{"formula": "VO2F", "sg": "Imma", "xc": "vdW-DF-C09", "volume per atom [Å³ per atom]": 12.5}
{"formula": "Nb2WVC4", "sg": "Cm", "xc": "HSE06", "volume per atom [Å³ per atom]": 10.6}